With Boltzmann equation in r2SCAN, we obtain for CaAl2O4 (P21/m, #11) a proportion of κL due to wave-like phonon tunnelling at 600 K (Boltzmann equation, r2SCAN) of 11.42 %, a ratio of largest to smallest principal lattice thermal conductivity at 600 K from the phonon Boltzmann equation at the r²SCAN level of 1.92, a κ_lat along the lowest-conductivity axis (T = 600 K, BTE, r²SCAN) of 5.63 W m-1 K-1, an average phonon linewidth-to-frequency ratio at 600 K from the Boltzmann transport equation with r2SCAN of 2.46 % and a κl,avg at T = 600 K (r²SCAN) of 8.06 W m-1 K-1.

Calculations on SrBe3O4 (P-62c, #190) with Boltzmann equation in r2SCAN yield a proportion of κL due to wave-like phonon tunnelling at 600 K (Boltzmann equation, r2SCAN) of 14.83 %, a ratio of largest to smallest principal lattice thermal conductivity at 600 K from the phonon Boltzmann equation at the r²SCAN level of 1.18, a κ_lat along the lowest-conductivity axis (T = 600 K, BTE, r²SCAN) of 4.82 W m-1 K-1, an average phonon linewidth-to-frequency ratio at 600 K from the Boltzmann transport equation with r2SCAN of 3.74 % and a κl,avg at T = 600 K (r²SCAN) of 5.4 W m-1 K-1.